When the reaction Sc(C2H4)Br2* → ScBr2* + C2H4* on Al/Sc-terminated Al3Sc(111) is calculated with rev-vdW-DF2, the length of the breaking Sc-C bond in the transition state is 3.36 Å, the magnitude of the imaginary vibrational wavenumber at the saddle point, slab kept rigid is 43 cm⁻¹, the net adsorbate charge at the transition state from Bader analysis is -0.19 e and the ZPVE correction to the forward barrier height is 0.01 eV.